First-principles data

1. K4Mg2SnGe (Amm2): r2SCAN minimum magnesium–germanium bond distance d_min 2.60 Å, minimum magnesium–tin bond distance d_min 2.78 Å, distance between nearest potassium atoms 3.64 Å, minimum potassium–germanium bond distance d_min 3.71 Å
2. LiEuSiO4 (P21/c): r2SCAN mean net atomic charge of Li from Bader analysis 0.90 e, mean net atomic charge of Eu from Bader analysis 2.14 e, mean net atomic charge of Si from Bader analysis 3.30 e, mean net atomic charge of O from Bader analysis -1.59 e
3. Li2NpO3 (Cmmm): r2SCAN shifted to the HSE06 gap lowest photon energy with direct absorption coefficient α_dir ≥ 1 μm⁻¹ 3.15 eV, calculated excess of the optical onset over the energy gap 0.06 eV, lowest photon energy with direct absorption coefficient α_dir ≥ 10 μm⁻¹ 3.19 eV, α_dir(589 nm) 0.00 per μm, ideal solar cell efficiency η (thickness L = 0.5 μm, direct absorption) 3.1 %
4. Li3AgHg (C2/c): r2SCAN electronic density of states at the Fermi level N(E_F) 0.30 per eV per atom